Computed values

At the vdW-DF-C09 level, Sr2CuS2O [Immm] (remark: doubtful: the cell and its end members may not have kept one structure) shows an energy of mixing from Sr2CuO3 and Sr2CuS3 in the Immm structure of 50.88 meV/atom.